DFT results

compound  system  theory  remark  V(4s) character of the attached electron's orbital at the anion's equilibrium geometry [%]  contribution from outside the free atoms' occupied shells to the extra electron's orbital in the optimised anion [%]  RMS radius of the excess-electron orbital in the relaxed anion [angstrom]
gaseous VBr  name: vanadium monobromide  ωB97M-V//ωB97X-D3(BJ)  a ground state's spin is unsure  78  14  2.5